Calculated properties

one-shot HSE06 on r2SCAN+rVV10 orbitals and geometries gives a freestanding HfO<sub>2</sub> membrane with (100) faces and 8 cation layers, derived from the tetragonal P42/nmc polymorph (HF adsorbed on both surfaces at 1 per 37 Å² each, indexed to lattice parameters 3.6, 3.6 and 5.2 Å) (remark: not checked against measurements; it may have no barrier to the lower form; rough, as the bare film leaves this phase; only metastable) a [E(slab + n HF) − E(bare slab) − n E(HF)]/n of -1.800 eV.
PBEsol on r2SCAN+rVV10 geometries gives a polar o-phase (Pca21) ZrO<sub>2</sub> (001) film with 6 layers of metal ions and vacuum on both sides (bulk polarization along c, both surfaces with 3 H<sub>2</sub>O adsorbed apiece per 27 Å² cell, surface polarity assigned as cleaved) (remark: the same calculation in r2SCAN+rVV10 missed its lab check; the film left that phase as it relaxed, and what it became depends on the search; rough, as the bare film leaves this phase) a [E(slab + n H<sub>2</sub>O) − E(bare slab) − n E(H<sub>2</sub>O)]/n of -1.212 eV.
HSE06 on r2SCAN+rVV10 geometries predicts that a polar o-phase (Pca21) Hf<sub>0.5</sub>Zr<sub>0.5</sub>O<sub>2</sub> (001) film with 4 layers of metal ions and vacuum on both sides (slab with 2 H<sub>2</sub>O taken up per side in a 26 Å² cell, c as the polar axis, Hf planes alternating with Zr planes, positive/negative faces defined as cut) (remark: the same calculation in r2SCAN+rVV10 missed its lab check; the film left that phase as it relaxed, and what it became depends on the search; rough, as the bare film leaves this phase) has a [E(slab + n H<sub>2</sub>O) − E(bare slab) − n E(H<sub>2</sub>O)]/n of -1.224 eV.
PBEsol on r2SCAN+rVV10 geometries predicts that a free-standing (0001) film of 4 cation layers cut from hexagonal (P-3m1) La2O3 (indexed on a 3.9 × 3.9 × 6.1 Å cell, 2×2 cell, with 3 H2O taken up on each face per 53 Å² cell) (remark: the same calculation in r2SCAN+rVV10 missed its lab check; the film left that phase as it relaxed, and what it became depends on the search; the phase may yet survive in DFT) has a [E(slab + n H<sub>2</sub>O) − E(bare slab) − n E(H<sub>2</sub>O)]/n of -1.342 eV.